When rhombohedral BiAlO$_{3}$ in R3c, #161 is calculated with PBE, the hole mass (harmonic mean over directions) is 1.965 m_e. When an In$_{\mathrm{As}}^{×}$ center (next to 1 Ga and 3 In) in CuPt-ordered In$_{0.5}$Ga$_{0.5}$As (28-atom cell, μ$_{i}$ = μ$_{i}$(pure element)) is calculated with LDA (remark: doubtful: it includes the strain energy of another functional's geometry), the formation energy is 2.21 eV. We ran PBE+D3(BJ) on AlIn$_{2}$Ga$_{9}$Se$_{12}$ in P31m, #157 and found that its volume is 25.5 Å³ per atom. We ran PBEsol on the (11-20) surface of 9R-ZnS in R3m (5.7 Å film) and found that its surface energy is 0.53 J/m². When a Cu$_{\mathrm{W}}^{×}$ center (6-fold site) in CuGaW$_{2}$O$_{8}$ in P2, #3 (24-atom supercell) is calculated with r2SCAN, the net spin moment of the cell is 1 μB and the largest spin moment on one atom is 0.967 μB. We ran PBEsol on a N$_{\mathrm{C}}$ center (site 1 of 5) in SnC in P3m1, #156 (20% N-doped) and found that its theoretical gap between filled and empty levels is 0.000 eV. We ran r2SCAN on a neutral Ti vacancy (site 1 of 2) in Ti3CN2 in C2/m (30-atom cell, from the pure elements) (remark: doubtful: it includes the strain energy of another functional's geometry) and found that its formation energy is 4.66 eV. When Si$_{8}$C$_{7}$Ge in Pm, #6 is calculated with PBEsol, the density of states within about 0.4 eV of the Fermi level is 0.085 states/eV per atom. When a Tl$_{\mathrm{Cd}}$ center in a sheet of CdI$_{2}$ (on 1 of 12 sublattice sites) is calculated with BLYP+D3(BJ), the ionization energy is 5.54 eV. When a sheet of Sn2SSe2Te in Pm (2 layers) is calculated with r2SCAN+D3(BJ) (remark: doubtful), the ionization energy is 5.73 eV. When 2H-SnS$_{2}$ in P$\bar{3}$m1, #164 is calculated with rev-vdW-DF2, the formation energy is -0.51 eV per atom. In experiments on it, the formation enthalpy is -153.5 kJ/mol (298 K). We ran PBE+D3(BJ) on an ultrathin sheet of Sb2SSeTe in R3m (2 monolayers) (remark: doubtful) and found that its ionization energy is 5.83 eV. When ordered Zr$_{0.5}$Ti$_{0.5}$Si$_{2}$ in Amm2, #38 is calculated with optB88-vdW (remark: doubtful: it includes the strain energy of another functional's geometry), the formation energy is -0.47 eV per atom. We ran PBEsol on Ca2Y2CAs2 in P-6m2 (remark: doubtful: the average over energy may be far from the value at the Fermi level itself, and can even change the other way) and found that its density of states within about 0.4 eV of the Fermi level is 0.181 states/eV per atom. When PtGeO$_{3}$ in Cc, #9 is calculated with RPBE (remark: doubtful: it includes the strain energy of another functional's geometry), the formation energy is -0.56 eV per atom. When Cl substituting for S (site 2 of 4) in ZrSnS4 in P-3m1 (1 in 24) is calculated with optB88-vdW (remark: doubtful), the net spin moment of the cell is 0.001 μB and the largest spin moment on one atom is 0.000 μB.